Calculated properties

PET-OMat-S (machine-learned potential) predicts that Sn₄Ni (P3₁21, trigonal) (in the unit cell of IrSn₄) has an incompressibility of 53 GPa.

PET-OMat-S (machine-learned potential) predicts that InSc₂S (P6₃/mmc, hexagonal) has an incompressibility of 71 GPa.

optPBE-vdW predicts that AgIr₅ (P4/mmm, tetragonal) has an incompressibility of 251 GPa.

DFT-PBEsol predicts that PtHf₃ (Cmcm, orthorhombic) has an incompressibility of 132 GPa.

MACE-MPA-0 (machine-learned potential) gives LiAu₈ (I4/mmm, tetragonal) (in the unit cell of Pt₈Li) an incompressibility of 280 GPa.

SevenNet-0 (machine-learned potential) gives NaRb₂NF₆ (Fm-3m, cubic) an incompressibility of 44 GPa.

DFT (r2SCAN) gives GaCo₂PtSc₄ (R-3m, rhombohedral) an incompressibility of 108 GPa.

rev-vdW-DF2 gives TiSe2 (Pa-3) an incompressibility of 90 GPa.

DFT-PBEsol gives Mo₅Cr₃ (Im-3m, cubic) an incompressibility of 276 GPa.

DFT (r2SCAN) predicts that AlPbRh₄Sc₂ (P4/mmm, tetragonal) has an incompressibility of 167 GPa.

PET-MAD-S 1.6 (machine-learned potential) predicts that Pb2CdS2Se (C2) has an incompressibility of 57 GPa.

DFT (r2SCAN) gives Sn₄Ir₂Mn (R-3m, rhombohedral) (in the unit cell of MnIr₂Al₄) an incompressibility of 394 GPa.

PET-OMat-S (machine-learned potential) predicts that NaLaIn2I6 (R3) has an incompressibility of 11 GPa.

DFT (r2SCAN) predicts that PtRu₆Rh (P-6m2, hexagonal) has an incompressibility of 326 GPa.

PET-OMat-S (machine-learned potential) predicts that Cd₂Zr (I4₁/amd, tetragonal) has an incompressibility of 82 GPa.

PET-MAD-S 1.6 (machine-learned potential) predicts that Sn₃Pd₂Hf₃ (P-62m, hexagonal) has an incompressibility of 112 GPa.